Computed values

compound & symmetry & theory & calculated band gap [eV] \\
\hline
Ba2Co2O5 & No. 141 & HSE06 & 3.06 \\